First-principles data

Ru5Ti3 in P-6m2, No. 187 / r2SCAN / V/N: 14.5 Å³/atom
ordered Mg0.25Cd0.75S0.75Se0.25 in P3m1, No. 156, +2.4% biaxial strain in the (0001) plane / r2SCAN+D4 / theoretical band-gap energy: 1.60 eV
ordered ZnS0.25Se0.25Te0.5 in Cm, No. 8, +3% uniaxial strain along [010], other dimensions held / r2SCAN / strain energy E_s: 6.626 meV atom⁻¹ / uniaxial stress (+ tensile, − compressive): 2.772 GPa
Co2Ca2BSi in Immm, No. 71, -3% biaxial strain in the (100) plane / LDA / N(E) within ~0.2 eV of E_F: 0.462 states/eV per atom / average in-plane stress (tensile positive): -5.021 GPa
Al4AsBi3 in P-43m, No. 215 / HSE06 (remark: without LO-TO splitting) / top zone-centre optical mode: 340 cm⁻¹
CaPb2SnTe4 in P4/mmm, -2.4% biaxial strain in the (001) plane / PBEsol (remark: doubtful) / ε_s: 101.9
Ba2SrSO6 in Fm-3m / LDA / theoretical band-gap energy: 3.89 eV
ordered PbSe0.5S0.25Te0.25 in Cmmm, No. 65 / MACE-MPA-0 (machine-learned potential) / Debye temperature from elastic wave velocities: 177.4 K